First-principles data

In4BiTe2 [I41/amd]
functional: r2SCAN+rVV10
lightness (L*): 80
redness (a*): -2
CIELAB yellow-blue coordinate b*: 3
C*$_{ab}$: 4